Computed values

compound & symmetry & system & functional & remark & result \\
\hline
tetragonal Ir3Ge & I4/mcm & - & DFT (r2SCAN) & - & unit cell dimension a 5.282 Å; cell length c 8.183 Å; ρ 18.89 g cm⁻³; average nearest-neighbor distance ⟨dNN⟩ 2.519 Å; shortest interatomic distance 2.478 Å \\
triclinic In4Ga3PAs6 & P1 & neutral As interstitial (As_{i}), periodic cell with 28 atoms & DFT (r2SCAN) & - & largest displacement of a host atom 1.144 Å \\
orthorhombic In3GaAlSb5 & Imm2 & - & hybrid DFT (HSE06) & - & atomic volume 32.6 Å³ per atom \\
monoclinic AgSbSe3 & C2/m & - & PET-OMat-S (machine-learned potential) & - & atomic volume 28.2 Å³ per atom \\
monoclinic Mg4SnSe2STe2 & Pm & - & DFT (PBEsol) & doubtful & CBM effective mass 0.26 mₑ \\
orthorhombic Pd2B & Pnnm & W atom occupying a Pd lattice site (W_{Pd}), 1-in-16 replacement & DFT (PBEsol) & - & N(E) within ~0.4 eV of EF 0.346 states/eV per atom \\
La2PtGa & P21/m & (010) surface, 13.0 Å film & SG4 & - & vacuum work function 2.97 eV \\
Mo2Ni & I4/mcm & (101) surface, 5.5 Å film & DFT (LDA) & - & calculated bandgap 0.00 eV \\